Relaxed structures from a DFT study of MgZnO2 (Pmc21) with W on 6.25% of the Zn sites (1.3×10²¹ cm⁻³); ordered alloy, periodic array of neutral dopants, at the undoped r2SCAN lattice

They can include metastable forms, forms that only their symmetry keeps from distorting, and reference structures, such as a clean host or a free molecule. Many lattices were held, and may come from another functional.

A doped cell (16 Mg, 32 O, 1 W and 15 Zn atoms, net moment 2 μB), relaxed in r2SCAN on the undoped crystal's lattice:
64
Lattice="6.5291 5.614 5.1527 -6.5291 -5.614 5.1527 6.5291 -5.614 -5.1527" pbc="T T T"
Zn 4.784 -3.689 -2.624
Mg 3.253 -6.571 -2.519
W 8.161 -3.833 -2.359
O 6.448 -4.747 -2.065
O 3.266 -4.682 -1.96
O 8.161 -3.882 -0.352
Mg 0.003 -10.276 0.027
Mg 6.461 -4.701 0.035
Mg 0.01 -4.637 0.007
Mg 3.254 -4.637 0.007
Zn 1.632 -1.873 -0.015
Zn 4.941 -1.861 0.022
Zn 1.632 -7.41 0.178
O -0.075 -6.477 0.635
O 3.339 -6.477 0.635
O 1.632 -3.741 0.608
O 4.881 -3.743 0.594
Zn 8.161 -2.137 0.65
O -0.006 -0.936 0.579
O 3.27 -0.936 0.579
O 6.554 -0.911 0.624
O 9.769 -0.911 0.624
O 1.632 -9.363 0.663
Mg -0.026 -1.047 2.52
Mg 3.29 -1.047 2.52
Zn 5.01 1.925 2.528
Mg -3.278 -6.555 2.612
Mg -0.048 -6.51 2.577
Mg 3.312 -6.51 2.577
Zn -1.683 -3.752 2.593
Zn 4.948 -3.752 2.593
Zn 1.632 -3.731 2.592
Zn 8.161 -3.618 2.598
Mg 6.54 -0.957 2.634
Zn 8.161 1.86 2.572
O 1.632 -7.541 2.749
O 3.346 0.867 3.088
O -1.624 -7.473 3.179
O -3.279 -4.703 3.232
O 0.001 -4.668 3.193
O 3.264 -4.668 3.193
O 6.543 -4.703 3.232
O -1.635 -1.869 3.175
O 4.9 -1.869 3.175
O 1.632 -1.828 3.171
O 6.528 0.932 3.193
O 8.161 -1.701 3.409
Mg -3.268 -4.662 5.18
Mg 0.017 -4.669 5.158
Mg 3.247 -4.669 5.158
Zn -1.633 -1.871 5.155
Zn 1.632 -1.857 5.173
Zn 4.898 -1.871 5.155
Mg 3.333 0.913 5.187
Zn 4.853 3.753 5.175
O -1.623 -3.756 5.731
O 4.888 -3.756 5.731
O 1.632 -3.74 5.742
O 4.912 1.871 5.747
O -0.002 -0.93 5.787
O 3.267 -0.93 5.787
Mg 0.013 -0.941 7.764
O -1.64 -1.859 8.332
O 1.632 -1.881 8.315

A doped cell (16 Mg, 32 O, 1 W and 15 Zn atoms, net moment 2.9 μB), relaxed in r2SCAN on the undoped crystal's lattice:
64
Lattice="6.5291 5.614 5.1527 -6.5291 -5.614 5.1527 6.5291 -5.614 -5.1527" pbc="T T T"
Mg 3.277 -6.548 -2.579
Zn 4.899 -3.756 -2.573
W 8.477 -3.604 -2.64
O 3.257 -4.689 -1.973
O 6.585 -4.667 -2.015
Zn 1.655 -7.391 -0.052
Mg 6.533 -4.653 -0.033
Mg 3.271 -4.629 -0.01
Zn 1.622 -1.876 0.009
Zn 4.892 -1.87 0.013
Zn 8.146 -1.832 0.13
O 8.168 -3.744 0.549
O 1.611 -9.408 0.598
O 0.011 -6.534 0.603
O 3.274 -6.499 0.587
O 1.627 -3.761 0.579
O 4.912 -3.751 0.585
O 0.005 -0.928 0.629
O 3.257 -0.895 0.619
O 6.511 -0.902 0.619
O 9.797 -0.911 0.603
Zn 4.864 1.953 2.527
Mg -3.274 -6.614 2.599
Mg 3.313 -6.564 2.558
Mg -0.074 -6.526 2.567
Zn 1.629 -3.777 2.567
Zn 4.909 -3.774 2.574
Zn -1.615 -3.718 2.59
Zn 8.151 -3.737 2.561
Mg 3.261 -1.081 2.577
Mg 0.011 -0.956 2.591
Mg 6.501 -0.934 2.586
Zn 8.135 1.858 2.587
O -3.272 -4.709 3.127
O 8.157 -1.848 3.141
O -1.636 -7.489 3.181
O 1.576 -7.433 3.205
O -0.006 -4.697 3.19
O 3.267 -4.709 3.181
O 6.555 -4.693 3.191
O 1.615 -1.904 3.171
O 4.909 -1.892 3.174
O -1.633 -1.842 3.163
O 6.455 0.94 3.167
O 3.183 0.755 3.319
Mg -3.212 -4.677 5.079
Mg 6.477 -4.708 5.145
Zn -1.621 -1.851 5.149
Mg 6.519 0.967 5.136
Mg 0.016 -4.655 5.154
Mg 3.26 -4.654 5.151
Zn 1.63 -1.888 5.158
Zn 4.902 -1.895 5.158
Zn 4.905 3.738 5.17
Mg 3.279 0.894 5.306
O -1.617 -3.75 5.69
O 4.896 -3.768 5.746
O 0.013 -0.899 5.746
O 1.635 -3.764 5.753
O 3.273 -0.978 5.796
O 4.898 1.855 5.754
Mg 0.037 -0.939 7.714
O 1.627 -1.876 8.333
O -1.582 -1.808 8.346

A doped cell (16 Mg, 32 O, 1 W and 15 Zn atoms, net moment 2.9 μB), relaxed in r2SCAN on the undoped crystal's lattice:
64
Lattice="6.5291 5.614 5.1527 -6.5291 -5.614 5.1527 6.5291 -5.614 -5.1527" pbc="T T T"
Zn 4.928 -3.743 -2.592
Mg 3.28 -6.553 -2.539
W 8.161 -3.428 -2.415
O 6.631 -4.777 -2.024
O 3.298 -4.679 -1.974
Zn 1.632 -7.497 0.006
Mg 6.526 -4.709 -0.011
Mg 3.269 -4.643 -0.012
Zn 1.632 -1.899 -0.017
Zn 4.914 -1.886 -0.003
Zn 8.161 -1.773 0.198
O 8.161 -3.731 0.472
O 0.004 -6.522 0.581
O 3.26 -6.522 0.581
O 1.632 -3.773 0.589
O 4.923 -3.774 0.569
O -0.004 -0.957 0.581
O 3.268 -0.957 0.581
O 6.5 -0.887 0.644
O 9.823 -0.887 0.644
O 1.632 -9.449 0.711
Mg -0.09 -6.463 2.537
Mg 3.354 -6.463 2.537
Zn 8.161 -3.756 2.536
Mg 0.017 -1.038 2.539
Mg 3.248 -1.038 2.539
Zn 1.632 -3.772 2.579
Zn -1.674 -3.732 2.567
Zn 4.938 -3.732 2.567
Mg 6.513 -0.939 2.614
Zn 4.866 1.871 2.56
Zn 8.161 1.85 2.573
O 3.163 0.837 3.129
O -1.625 -7.477 3.158
O -3.292 -4.708 3.181
O 6.556 -4.708 3.181
O -0.035 -4.649 3.191
O 3.299 -4.649 3.191
O -1.631 -1.861 3.167
O 1.632 -1.903 3.167
O 4.895 -1.861 3.167
O 8.161 -1.876 3.161
O 6.496 0.935 3.179
O 1.632 -7.207 3.251
Mg 3.267 0.905 5.142
Mg 6.524 0.971 5.14
Zn 4.88 3.728 5.149
Mg -3.258 -4.705 5.155
Mg 6.522 -4.705 5.155
Mg -0.013 -4.639 5.161
Mg 3.278 -4.639 5.161
Zn -1.632 -1.882 5.152
Zn 1.632 -1.891 5.151
Zn 4.896 -1.882 5.152
O -1.658 -3.762 5.74
O 1.632 -3.771 5.743
O 4.923 -3.762 5.74
O 4.871 1.84 5.721
O 0.002 -0.938 5.765
O 3.263 -0.938 5.765
Mg 0.013 -0.976 7.734
Mg 3.251 -0.976 7.734
O -1.64 -1.863 8.311
O 1.632 -1.886 8.309

A doped cell (16 Mg, 32 O, 1 W and 15 Zn atoms, net moment 2 μB), relaxed in r2SCAN on the undoped crystal's lattice:
64
Lattice="6.5291 5.614 5.1527 -6.5291 -5.614 5.1527 6.5291 -5.614 -5.1527" pbc="T T T"
Zn 5.099 -3.632 -2.717
Mg 3.311 -6.517 -2.584
W 7.776 -3.911 -2.451
O 3.405 -4.626 -2.049
Mg 3.333 -4.619 -0.073
Zn 1.626 -7.37 -0.012
Zn 1.667 -1.889 0.011
Zn 4.877 -1.885 -0.027
Zn 8.149 -1.863 -0.012
Mg -0.044 -10.221 0.056
Mg 6.556 -4.736 0.372
O 3.301 -6.496 0.538
O 1.663 -3.784 0.538
O -0.03 -6.495 0.574
O -0.002 -0.925 0.566
O 3.253 -0.905 0.629
O 6.532 -0.927 0.559
O 9.764 -0.923 0.591
O 1.651 -9.249 0.703
O 4.918 -3.741 0.652
O 8.196 -3.702 0.652
Mg -0.072 -6.601 2.538
Mg 3.293 -6.601 2.496
Zn 1.649 -3.857 2.522
Mg 0.047 -1.147 2.526
Mg 6.536 -0.928 2.536
Zn -1.652 -3.791 2.588
Zn 8.181 -3.668 2.641
Mg 3.247 -0.975 2.587
Zn 4.931 1.867 2.551
Zn 8.233 1.869 2.557
Zn 4.86 -3.723 2.667
O 1.634 -7.546 3.026
O 1.683 -2.017 3.146
O 4.909 -1.815 3.13
O 3.248 0.956 3.135
O -1.736 -7.367 3.171
O 3.261 -4.779 3.151
O -3.302 -4.665 3.235
O -0.006 -4.736 3.155
O 6.555 -4.681 3.19
O -1.623 -1.891 3.153
O 8.182 -1.785 3.168
O 6.56 0.935 3.151
O 0.567 0.351 3.703
Mg -0.014 -4.667 5.124
Mg 3.209 -4.672 5.114
Zn -1.603 -1.878 5.147
Zn 1.588 -1.882 5.143
Zn 4.85 -1.803 5.12
Mg 3.256 0.981 5.138
Mg 6.532 0.98 5.118
Mg -3.276 -4.652 5.201
Zn 4.862 3.737 5.175
O 4.798 -3.693 5.536
O -1.636 -3.763 5.727
O 1.602 -3.77 5.73
O 3.204 -0.875 5.732
O 4.895 1.854 5.748
O -0.023 -1.027 5.94
Mg 3.189 -0.905 7.711
Mg -0.016 -1 7.885
O 1.637 -1.884 8.35
O -1.674 -1.897 8.354
